With GGA-PBEsol, we obtain for the band of the antisymmetric C-H stretch of CH3 bonded to C (2 modes per cell) at the reacting site after the step O-MoCl4* + AlEt3 → O-MoEtCl3* + AlEt2Cl (earlier: MoCl5 binds at O-H and loses Cl as HCl) on α-cristobalite SiO2(101) with 4.9 single silanols per nm² (1.6 nm² cell) (remark: such values missed their lab check in r2SCAN+rVV10; another conformer than in r2SCAN+rVV10; the product may have lower forms) a harmonic band position averaged over modes with intensities as weights of 3013 cm⁻¹.